Calculated properties

We ran rev-vdW-DF2 on Pt2Se3 in No. 166 and found that its average volume per atom is 20.2 Å³/atom.

We ran GGA-PBEsol on YCoF5 in No. 15 and found that its average volume per atom is 14.4 Å³/atom.